Simulation summary

Compound  Case  Theory  Remark  Result
CH₃O adlayer on the Si/Ti-terminated C54-TiSi₂(131) surface (a < b < c)  1.11 nm² of surface per periodic cell  rev-vdW-DF2  not checked against measurements  mean formation energy per adsorbate (0.9 per nm², against CH4(g), H2O(g) and H2(g)) -0.66 eV; mean formation energy per adsorbate (2.7 per nm², against CH4(g), H2O(g) and H2(g)) -0.67 eV; mean formation energy per adsorbate (5.4 per nm², against CH4(g), H2O(g) and H2(g)) -0.32 eV; mean formation energy per adsorbate (6.3 per nm², against CH4(g), H2O(g) and H2(g)) -0.21 eV; mean formation energy per adsorbate (9.0 per nm², against CH4(g), H2O(g) and H2(g)) 0.01 eV; mean formation energy per adsorbate (10.0 per nm², against CH4(g), H2O(g) and H2(g)) 0.19 eV
layer of C adatoms on the Si-terminated (111) surface of NiSi₂  1.15 nm² of surface per periodic cell  RPBE//rev-vdW-DF2  not checked against measurements; the surface itself rearranges; lies above a mixture of thinner and denser layers in rev-vdW-DF2; may be far too high, as forms that rebuild the surface were set aside  mean formation energy per adsorbate (5.2 per nm², against CH4(g) and H2(g)) 3.00 eV
adsorbed CH on the Al/Co-terminated (110) surface of CoAl  0.91 nm² of surface per periodic cell  RPBE//rev-vdW-DF2  not checked against measurements; the program warned about an electronic state  mean formation energy per adsorbate (6.6 per nm², against CH4(g) and H2(g)) 1.41 eV; mean formation energy per adsorbate (8.8 per nm², against CH4(g) and H2(g)) 1.60 eV; mean formation energy per adsorbate (11.0 per nm², against CH4(g) and H2(g)) 1.98 eV
layer of F adatoms on the Si-terminated (110) surface of Mo₅Si₃  1.01 nm² of surface per periodic cell  r2SCAN+rVV10//rev-vdW-DF2  not checked against measurements; the surface itself rearranges; may be far too high, as forms that rebuild the surface were set aside  mean formation energy per adsorbate (16.9 per nm², against F2(g)) -3.72 eV
an adlayer of TiCp on N/Ti-terminated TiN(100)  1.34 nm² cell  RPBE//rev-vdW-DF2  not checked against measurements; at best metastable in rev-vdW-DF2  mean formation energy per adsorbate (3.0 per nm², against Ti(s), CH4(g) and H2(g)) 6.15 eV; mean formation energy per adsorbate (4.5 per nm², against Ti(s), CH4(g) and H2(g)) 6.64 eV
P/δ-Ni₂Si(100), Ni-terminated, axes b < a < c  1.05 nm² of surface per periodic cell  rev-vdW-DF2  not checked against measurements  mean formation energy per adsorbate (1.0 per nm², against PH3(g) and H2(g)) -1.37 eV; mean formation energy per adsorbate (3.8 per nm², against PH3(g) and H2(g)) -1.15 eV; mean formation energy per adsorbate (5.7 per nm², against PH3(g) and H2(g)) -1.08 eV; mean formation energy per adsorbate (7.6 per nm², against PH3(g) and H2(g)) -0.97 eV; mean formation energy per adsorbate (9.6 per nm², against PH3(g) and H2(g)) -0.90 eV; mean formation energy per adsorbate (13.4 per nm², against PH3(g) and H2(g)) -0.68 eV
atomic tungsten adsorbed as a layer on Si-terminated tetragonal WSi₂(112)  1.24 nm² of surface per periodic cell  optB88-vdW//rev-vdW-DF2  not checked against measurements; at best metastable in rev-vdW-DF2  mean formation energy per adsorbate (18.5 per nm², against W(s)) 0.87 eV
C/Co(0001) adlayer system with atomic C  0.85 nm² of surface per periodic cell  r2SCAN+rVV10//rev-vdW-DF2  not checked against measurements  mean formation energy per adsorbate (1.2 per nm², against CH4(g) and H2(g)) 2.51 eV
C/W(110) adlayer system with atomic C  1.14 nm² of surface per periodic cell  optB88-vdW//rev-vdW-DF2  lies above a mixture of thinner and denser layers in rev-vdW-DF2  mean formation energy per adsorbate (5.3 per nm², against CH4(g) and H2(g)) 0.88 eV
CN/Mo₃Si(110) adlayer system with Si termination  1.35 nm² of surface per periodic cell  RPBE//rev-vdW-DF2  not checked against measurements; the surface itself rearranges  mean formation energy per adsorbate (8.9 per nm², against CH4(g), NH3(g) and H2(g)) 3.25 eV
CH₃CH(CH₂)CH₃/Al₃Ta(110) adlayer system with Al termination  1.4 nm² of surface per periodic cell  r2SCAN+rVV10//rev-vdW-DF2  not checked against measurements  mean formation energy per adsorbate (0.7 per nm², against CH4(g) and H2(g)) 2.48 eV; mean formation energy per adsorbate (1.4 per nm², against CH4(g) and H2(g)) 2.41 eV; mean formation energy per adsorbate (2.2 per nm², against CH4(g) and H2(g)) 2.45 eV; mean formation energy per adsorbate (2.9 per nm², against CH4(g) and H2(g)) 2.44 eV; mean formation energy per adsorbate (3.6 per nm², against CH4(g) and H2(g)) 2.46 eV; mean formation energy per adsorbate (4.3 per nm², against CH4(g) and H2(g)) 2.52 eV
atomic iodine on the Si-terminated (011) face of RhSi with the MnP structure (lattice axes b < a < c)  1.58 nm² of surface per periodic cell  optB88-vdW//rev-vdW-DF2  not checked against measurements  mean formation energy per adsorbate (10.1 per nm², against I2(g)) -1.00 eV
adsorbed NH on the Si/Ti-terminated (0001) surface of Ti₅Si₃  1.44 nm² of surface per periodic cell  RPBE//rev-vdW-DF2  not checked against measurements; the surface itself rearranges; its magnetic state may differ from rev-vdW-DF2's; the program warned about an electronic state  mean formation energy per adsorbate (12.5 per nm², against NH3(g) and H2(g)) -0.09 eV; mean formation energy per adsorbate (14.6 per nm², against NH3(g) and H2(g)) 0.00 eV
adlayer of Cp on Al-terminated θ-CuAl2(001)  1.83 nm² of surface per periodic cell  r2SCAN+rVV10//rev-vdW-DF2  not checked against measurements  mean formation energy per adsorbate (0.5 per nm², against CH4(g) and H2(g)) 5.75 eV; mean formation energy per adsorbate (1.1 per nm², against CH4(g) and H2(g)) 5.76 eV; mean formation energy per adsorbate (1.6 per nm², against CH4(g) and H2(g)) 5.77 eV; mean formation energy per adsorbate (2.2 per nm², against CH4(g) and H2(g)) 5.78 eV; mean formation energy per adsorbate (2.7 per nm², against CH4(g) and H2(g)) 5.75 eV; mean formation energy per adsorbate (3.8 per nm², against CH4(g) and H2(g)) 6.14 eV
Cp-covered Ru(0001)  1.59 nm² of surface per periodic cell  optB88-vdW//rev-vdW-DF2  not checked against measurements; lies above a mixture of thinner and denser layers in rev-vdW-DF2  mean formation energy per adsorbate (3.8 per nm², against CH4(g) and H2(g)) 4.59 eV
an adlayer of CuCp on Cu(111)  0.9 nm² cell  RPBE//rev-vdW-DF2  not checked against measurements; lies above a mixture of thinner and denser layers in rev-vdW-DF2  mean formation energy per adsorbate (2.2 per nm², against Cu(s), CH4(g) and H2(g)) 7.18 eV
C5H4CH3(ads) layer on the Pt(111) slab  1.29 nm² of surface per periodic cell  RPBE//rev-vdW-DF2  not checked against measurements  mean formation energy per adsorbate (0.8 per nm², against CH4(g) and H2(g)) 6.72 eV; mean formation energy per adsorbate (1.6 per nm², against CH4(g) and H2(g)) 6.91 eV; mean formation energy per adsorbate (2.3 per nm², against CH4(g) and H2(g)) 7.07 eV; mean formation energy per adsorbate (3.1 per nm², against CH4(g) and H2(g)) 7.58 eV
an adlayer of atomic Si on Si-terminated PtSi(011) (axes b < a < c)  1.58 nm² cell  RPBE//rev-vdW-DF2  not checked against measurements; lies above a mixture of thinner and denser layers in rev-vdW-DF2  mean formation energy per adsorbate (2.5 per nm², against SiH4(g) and H2(g)) 0.14 eV; mean formation energy per adsorbate (5.1 per nm², against SiH4(g) and H2(g)) 0.16 eV
O adlayer on the mixed Co/Si-terminated CoSi₂(110) surface  1.21 nm² of surface per periodic cell  optB88-vdW//rev-vdW-DF2  not checked against measurements; the surface itself rearranges; at best metastable in rev-vdW-DF2; lies above a mixture of thinner and denser layers in rev-vdW-DF2; the program warned about an electronic state; may be far too high, as forms that rebuild the surface were set aside  mean formation energy per adsorbate (18.1 per nm², against O2(g)) -3.36 eV
an adlayer of SiH on Si-terminated tetragonal MoSi2(112)  1.24 nm² cell  optB88-vdW//rev-vdW-DF2  not checked against measurements  mean formation energy per adsorbate (0.8 per nm², against SiH4(g) and H2(g)) -0.14 eV; mean formation energy per adsorbate (7.3 per nm², against SiH4(g) and H2(g)) -0.20 eV; mean formation energy per adsorbate (9.7 per nm², against SiH4(g) and H2(g)) -0.13 eV
surface-bound C₂H₅ on the (111) facet of nickel  0.85 nm² of surface per periodic cell  rev-vdW-DF2  not checked against measurements  mean formation energy per adsorbate (8.3 per nm², against CH4(g) and H2(g)) 1.57 eV
surface-bound CH₂CHCH₂ on the (321) facet of molybdenum  1.11 nm² of surface per periodic cell  RPBE//rev-vdW-DF2  -  mean formation energy per adsorbate (6.3 per nm², against CH4(g) and H2(g)) 3.68 eV; mean formation energy per adsorbate (7.2 per nm², against CH4(g) and H2(g)) 3.84 eV
adlayer of Cp on N-terminated ε-TaN(10-11)  1.12 nm² of surface per periodic cell  RPBE//rev-vdW-DF2  not checked against measurements  mean formation energy per adsorbate (0.9 per nm², against CH4(g) and H2(g)) 5.63 eV; mean formation energy per adsorbate (1.8 per nm², against CH4(g) and H2(g)) 5.64 eV; mean formation energy per adsorbate (3.6 per nm², against CH4(g) and H2(g)) 6.00 eV
surface-bound CH on the (111) facet of iridium  1.03 nm² of surface per periodic cell  optB88-vdW//rev-vdW-DF2  -  mean formation energy per adsorbate (13.6 per nm², against CH4(g) and H2(g)) 1.12 eV; mean formation energy per adsorbate (15.5 per nm², against CH4(g) and H2(g)) 1.27 eV